Simulation summary

Formula & Theory & Shortest Ni-Ni distance [Å] & Shortest Ni-Si distance [Å] & Shortest Si-Si distance [Å] \\
\hline
the (211) twin boundary in MnP-type NiSi & r2SCAN meta-GGA & 2.56 & 2.23 & 2.41 \\
the Σ25 (430)[001] symmetric tilt grain boundary in fluorite NiSi2 & r2SCAN meta-GGA & 2.84 & 2.20 & 2.27 \\